compound, symmetry, theory, density of states within about 0.2 eV of the Fermi level [states/eV per atom]
WHfS₄, "C2/m, No. 12", BEEF-vdW, 0.530